Calculated properties

formula	space group	case	theory	remark	result
Ga7AlAs8	F-43m	Re_Al center, an ordered alloy, with the pure elements as reservoirs	rev-vdW-DF2 with HSE06 band edges	not checked against measurements	formation energy for E_F in the middle of the band gap 3.50 eV; stable charge state q at midgap E_F 0.00 e
Ni/Si-terminated NiSi(010) with one Si atom 5.0 Å below the surface replaced by H	-	axes b < a < c, H sits at the side of the vacancy, whose formation is included	BEEF-vdW on rescaled rev-vdW-DF2 geometries	the same calculation in rev-vdW-DF2 missed its lab check on pure metals	substitution energy of H for Si, H from gaseous ½ H2, Si returned to solid Si 1.60 eV
bare, unpassivated (110) GaAs	-	N atom (in FN; bonded to F, and to As and Ga of the surface) of reacted NF3 (split into FN (on As and Ga) and 2 × F (on Ga)), coverage 0.74 per nm²	r²SCAN ΔSCF on r²SCAN+rVV10 geometries	not checked against measurements; other products may be lower	initial-state contribution to the N 1s core-level shift relative to N bonded to 3 F in gas-phase NF3 -4.64 eV
α-cristobalite SiO2(101) with 4.9 single silanols per nm²	-	band of the O-H stretch of OH bonded to Sn (one mode per cell) at the reacting site after the step Sn-O-H* + HfCl4 → Sn-O-HfCl3* + HCl (earlier: SnCl4 binds at O-H and loses Cl as HCl, then H2O replaces the grafted group's Cl with OH, releasing HCl (three times)), 1.6 nm² cell	rev-vdW-DF2	the product may have lower forms	mean length of the bonds involved in the stretch 0.975 Å
rearranged bare C54-TiSi2(001) carrying 11.5 adsorbed O per nm²	-	1.57 nm² cell	r²SCAN+rVV10	a rebuilt layer, which a real surface needn't reach; r2SCAN+rVV10's magnetism here may be an artefact	average Bader charge, before surface modification, on surface Ti atoms that receive 1 added O 1.28 e; average Bader charge on surface Ti atoms with 1 added O, after surface modification 1.37 e; mean bond distance ⟨r⟩ before surface treatment for the surviving backbonds to Si and Ti of a surface Ti atom to which the treatment attaches 1 O 2.715 Å; average bond length d_avg of unbroken back bonds to Si and Ti (modified surface, surface Ti bonded to 1 added O) 2.762 Å
beta-Ga2O3	C2/m	N on O's site next to Sn on Ga's site, charge +1, spin 1/2, on the Ga site with 6 O at a mean 2.00 Å and the O site with 3 Ga at a mean 1.87 Å, about Cs symmetry, nucleus: Ga with 6 O at 1.93 to 2.09 Å, 3.42 Å from the atom with the most spin	DD-PBE0 on HSE06 geometries	-	⁶⁹Ga quadrupole coupling constant 9.78 MHz; atomic spin population (Voronoi partitioning) -0.001 electrons
CoSi2	Fm-3m	site-exchange disorder, long-range order parameter 0.74, where 1 is ordered and 0 random, begun with parallel moments	PBEsol	not fully relaxed	average magnitude of the atomic magnetic moments 0.05 Bohr magnetons; maximum absolute atomic magnetic moment 1.32 Bohr magnetons
the reaction H2* → 2 H* on Al-terminated Al3Ta(110) precovered with 2.9 I per nm²	-	1.4 nm² cell	rev-vdW-DF2	this method missed its lab check on clean surfaces' barriers; the saddle is mainly another motion than the bond's breaking; it binds differently on the clean surface	difference in gas-referenced transition-state energy between the covered and clean surfaces (covered − clean) -0.29 eV
amorphous indium-gallium oxide (1:1 In:Ga)	-	O atom (bonded to 3 Ga; 3.41 Å from the defect) at interstitial H (charge -1; as a hydroxyl; nearest metals Ga at 2.3 Å, Ga at 2.6 Å, In at 2.6 Å, Ga at 2.7 Å and In at 2.7 Å)	r²SCAN	not checked against measurements; a learned potential made the glass; metals trap two of the electrons, and in HSE06 such forms are almost never as stable as charge +1; includes a lasting rearrangement of the glass; without the cell's charged background, about 0.2 eV higher per unit of positive charge; with the core hole its sign may differ	initial-state O 1s core-level binding energy shift relative to the O average in the defect-free film 0.36 eV; initial-state ΔBE(O 1s) vs. the same atom without the defect 0.02 eV
bare θ-TaN(0001), ending in Ta	-	ordered monolayer of the amine C4H11N (R-NH2 → RNH2*, R = butyl), 4.48 molecules per nm², 1 per cell	rev-vdW-DF2	-	n(gauche) for the tail bonds 0 per cell; mean number of surface anchoring bonds 1 per molecule; distance from the adsorbed molecule's N to the surface Ta it is bonded to 2.32 Å
single Al adatom at an A step (with a square microfacet) of Pd(111)	-	-	transition-state theory on PBEsol	the same calculation in r2SCAN+rVV10 missed its lab check on barriers; the adatom is metastable, as it's lower once it enters or rearranges the surface	on-terrace surface-diffusion hopping rate per path at 25 °C 7.4e+09 s⁻¹; on-terrace surface-diffusion hopping rate per path at 100 °C 2.6e+10 s⁻¹; on-terrace surface-diffusion hopping rate per path at 250 °C 1.1e+11 s⁻¹
reaction Ni(tmeda)(C2H5)Cl* → Ni(tmeda)(C2H4)Cl* + H* on Ni(111)	-	tmeda: tetramethylethylenediamine	harmonic transition-state theory on rev-vdW-DF2	this method missed its lab check on barriers	log10(k_1/s⁻¹), forward step, T = 200 °C 8.1; log10(k_1/s⁻¹), forward step, T = 300 °C 8.9; log10(k_1/s⁻¹), forward step, T = 400 °C 9.5; 300 °C reverse rate constant per site at unit coverages, log10(k/s⁻¹) 5.0
RhAl	Pm-3m	P_i diffusion	RPBE + harmonic transition-state theory on rescaled r²SCAN geometries and vibrations	not checked against measurements; the small cell strains the interstitial, raising its energy; the small cell strains the saddle, raising its energy; most of the impurity would be trapped at vacancies, so a measured diffusivity would be lower	log₁₀[D(100 °C)/(m² s⁻¹)] -14.2; log₁₀[D(400 °C)/(m² s⁻¹)] -10.9; log₁₀[D(800 °C)/(m² s⁻¹)] -9.4; Arrhenius activation energy E_a of diffusion at 400 °C 0.54 eV; base-10 logarithm of the Arrhenius prefactor for diffusion in m²/s at 400 °C -6.9
amorphous indium-gallium oxide (1:2 In:Ga)	-	O atom (bonded to 2 In and 1 Ga; 2.39 Å from the defect) at interstitial H (charge -1; as H on metal; nearest metals Ga at 1.5 Å, Ga at 1.9 Å, Ga at 2.8 Å, In at 3.0 Å and Ga at 3.1 Å)	r²SCAN	not checked against measurements; a learned potential made the glass; usually not the lowest form at this charge; without the cell's charged background, about 0.2 eV higher per unit of positive charge; with the core hole its sign may differ	initial-state O 1s core-level binding energy shift relative to the O average in the defect-free film -0.39 eV; initial-state ΔBE(O 1s) vs. the same atom without the defect -0.05 eV
amorphous InGaZnO_x (In/Ga/Zn molar ratio 5/1/3)	-	Zn atom (bonded to 4 O; 3.82 Å from the defect) at an O vacancy (charge +2; the missing O was bonded to 3 In and 1 Zn; nearest metals Zn at 2.2 Å, In at 2.4 Å, In at 2.5 Å, In at 2.6 Å and In at 3.0 Å)	HSE06 on r²SCAN geometries	such values missed their lab check; a learned potential made the glass	C_Q (e²qQ/h) of ⁶⁷Zn -20.9 MHz
amorphous InGaZnO_x (In/Ga/Zn molar ratio 4/1/1)	-	In atom (bonded to 6 O; 3.87 Å from the defect) at interstitial H (charge -1; as H on metal; nearest metals In at 1.9 Å, In at 2.0 Å, In at 2.7 Å, In at 2.9 Å and In at 3.5 Å)	LAK on r²SCAN geometries	such values missed their lab check, which had only other elements; a learned potential made the glass; usually not the lowest form at this charge	C_Q(¹¹⁵In) -209 MHz
InAs	F-43m	in biaxial tension in (100), equal strains in the plane, free along its normal	r²SCAN	-	ΔV/V_0 at 12% biaxial strain 6.8 %; ΔV/V_0 at 14% biaxial strain 7.1 %; ΔV/V_0 at 16% biaxial strain 7.1 %; ΔV/V_0 at 18% biaxial strain 6.1 %; ΔV/V_0 at 20% biaxial strain 3.9 %; ΔV/V_0 at 21% biaxial strain 2.2 %
4H-SiC	P6_3mc	S_C-O_i complex, 4H polytype, charge +1, spin 1/2, on the quasi-cubic site of C, about C1 symmetry, nucleus: C with 4 Si at 1.87 to 1.89 Å, 2.75 Å from the atom with the most spin	DD-PBE0 on HSE06 geometries	this charge is never the stable one	carbon-13 contact hyperfine coupling 22.3 MHz; ¹³C anisotropic hyperfine parameter b (A∥ = a + 2b) 4.57 MHz; atomic spin population (Voronoi partitioning) 0.043 electrons
amorphous InGaZnO4 surface model (OH coverage = 6.9 nm⁻²)	-	band of the O-H stretch of OH bonded to Al and In (one mode per cell) at the reacting site before the step O-H* + O-AlMe2* → (O)2AlMe* + CH4 (earlier: AlMe3 monomer binds at O-H and loses Me as CH4), 1.2 nm² cell	PBEsol	such values missed their lab check in r2SCAN+rVV10; one small patch, and a learned potential made the glass	harmonic frequency ω 3736 1/cm
Ru(0001)-(2×2) with 0.25 ML of O in hcp sites	-	Si atom (bonded to 4 I, and to O of the surface) of intact adsorbed SiI4, coverage 0.99 per nm²	RPBE ΔSCF on r²SCAN+rVV10 geometries	not checked against measurements; at best metastable, as a reacted form is lower	E_B(Si 2p3/2) + Φ(adsorbate-free surface) − E_B(Si 2p3/2 of Si bonded to 4 I in gas-phase SiI4) -2.27 eV
wurtzite AlN	P63mc	C on N's site next to Mg on Al's site, charge 0, spin 1, about Cs symmetry, nucleus: Mg with 3 N at 1.99 Å and 1 C at 2.24 Å, part of the defect, 2.24 Å from the atom with the most spin	DD-PBE0 on HSE06 geometries	the ground state is unsure	²⁵Mg quadrupolar coupling constant C_Q 20.2 MHz; atomic spin population (Voronoi partitioning) 0.061 electrons
silicon (100) surface in the 2×1 reconstruction with one fluorine atom at each end of every dimer	-	etch step CF3(g) → CF3 (on the site's neighbour Si), with none of the surface's bonds parted (the first reaction of CF3• near the Si-Si back bond of (*Si)2(*SiF)SiF), 1.18 nm² cell	HSE06-D3(BJ)//r²SCAN+rVV10 with a CCSD(T) cluster correction	this method missed its lab check on barriers; another bond may react more easily; semilocal DFT tends to lower or remove radicals' barriers	intrinsic activation barrier (referenced to the adsorbed reactants) 0.56 eV; transition-state energy minus the sum of the isolated reactant energies 0.38 eV; reverse barrier 0.33 eV; effective barrier (largest energy rise from an earlier to a later state along the pathway) 0.56 eV
SiCl4 adsorbed on Si-terminated IrSi(011) (axes b < a < c) precovered with 3.8 PF3 per nm²	-	1.57 nm² cell	rev-vdW-DF2	this method missed its lab check on clean surfaces	binding energy to the surface (negative if bound) -0.41 eV; ΔΔE_ads vs. clean surface (positive = weaker binding) 0.03 eV
clean (110) face of TiO2 in the rutile structure	-	O atom (in ClMoO2; bonded to Mo) of reacted MoO2Cl2 (split into ClMoO2 (on O and Ti) and Cl (on Ti)), coverage 0.87 per nm²	HSE06 ΔSCF on r²SCAN+rVV10 geometries	its lab check passed, but had no case like this; other products may be lower	O 1s binding energy (referenced to the vacuum level of the adsorbate-free surface, calibrated to one measured line) 537.29 eV; binding energy offset of the oxygen 1s photoemission peak from the substrate's own peak 1.15 eV